DFT results

amorphous In-Ga oxide (In:Ga = 1:5), Ga atom (bonded to 4 O; 2.57 Å from the defect) at interstitial H (charge -1; as a hydroxyl; nearest metals Ga at 2.5 Å, Ga at 2.6 Å, Ga at 2.8 Å, Ga at 3.0 Å and Ga at 3.2 Å)
functional: r2SCAN
remark: not checked against measurements; a learned potential made the glass; metals trap two of the electrons, and in HSE06 such forms are almost never as stable as charge +1; includes a lasting rearrangement of the glass; without the cell's charged background, about 0.2 eV higher per unit of positive charge; with the core hole its sign may differ
initial-state contribution to the Ga 1s binding energy shift from the average over Ga atoms in the defect-free film: -0.06 eV
initial-state contribution to the Ga 1s binding energy shift, referenced to the same atom with no defect present: -0.02 eV